Calculated properties

formula & symmetry & theory & result \\
\hline
BaIn₂Te₄ & P4/nbm & r²SCAN50 & calculated band gap E_g 3.62 eV \\
Na₂TlInF₆ & R3 & DFT-PBEsol & elastic stiffness c33 43.14 GPa; elastic stiffness c44 12.89 GPa; VRH Poisson's ratio 0.332; aggregate compressional wave velocity V_P 3.180 km/s; v_t (polycrystal) 1.596 km/s; Debye characteristic temperature from elastic data 210.8 K \\